Q: What does HISS give for a freestanding sheet of GeP (two layers, parallel, P over a deeper P)?
A: The calculated smallest direct gap is 2.894 eV.

Task: estimate the HSE12 result for a freestanding sheet of Po₂Bi₂S (two layers, parallel, Po over S).
Answer: calculated smallest direct gap 0.992 eV

Q: What does TM give for a sheet of Po3Bi2 (two layers, parallel, Po over Po)?
A: The calculated smallest direct gap is 0.533 eV.

Task: estimate the HSE06+D3 result for a freestanding sheet of Te₂As₂S (two layers, parallel, Te over S).
Answer: calculated smallest direct gap 1.308 eV and binding energy of the two layers 0.252 J/m²

Q: What does r2SCAN+rVV10 give for a sheet of In2SeS (two layers, parallel, S over a hollow)?
A: The calculated smallest direct gap is 1.636 eV.

Task: estimate the PBE0@PBE result for a freestanding sheet of HfSSe.
Answer: calculated smallest direct gap 3.320 eV

Task: estimate the HSE03 result for a freestanding sheet of Sb₂SSe₂.
Answer: calculated smallest direct gap 1.095 eV

Task: estimate the PBEsol+D3(BJ) result for a freestanding sheet of GaAlSeS (two layers, parallel, Se over S).
Answer: calculated smallest direct gap 2.065 eV

Q: What does r2SCAN+D3(BJ) give for a freestanding sheet of Ca₂In₂S₅?
A: The calculated smallest direct gap is 1.385 eV.

Q: What does vdW-DF3-opt1 give for a freestanding sheet of PbZnSeTe?
A: The calculated smallest direct gap is 1.277 eV.

Q: What does HISS give for a freestanding sheet of BSe (two layers, turned 180°, Se over a hollow)?
A: The calculated smallest direct gap is 4.487 eV.

Task: estimate the HSE06+D3(BJ) result for a freestanding sheet of SnHgSe₂ (two layers, parallel, Se over Se).
Answer: calculated smallest direct gap 0.351 eV

Q: What does HSE06+D3(BJ) give for a freestanding sheet of InGaSe₂ (two layers, turned 180°, Se over a hollow)?
A: The calculated smallest direct gap is 1.916 eV.

Task: estimate the HSE06+D3 result for a freestanding sheet of Te₂Se (two layers, parallel, Te over Se).
Answer: calculated smallest direct gap 0.892 eV and binding energy of the two layers 0.161 J/m²

Task: estimate the r2SCAN+rVV10 result for a freestanding sheet of Sb₂S₂Te.
Answer: calculated smallest direct gap 1.366 eV